Simulation summary

Ga3Al5Sb3As5 in Cm by TPSS (remark: doubtful: it includes the strain energy of another functional's geometry) → mixing energy relative to Ga<sub>3</sub>Al<sub>5</sub>Sb<sub>8</sub> and Ga<sub>3</sub>Al<sub>5</sub>As<sub>8</sub> in the Cm structure 34.54 meV per atom